{"formula": "monoclinic NbMn2Te6", "sg": "C2/m, no. 12", "xc": "rVV10", "shortest distance from Mn to its first shell of neighbours [Å]": 2.638, "longest distance from Mn to its first shell of neighbours [Å]": 2.742}
{"formula": "orthorhombic Sb4SeTe5", "sg": "Imm2, no. 44", "xc": "DFT-r2SCAN", "volume [Å³ per atom]": 31.0}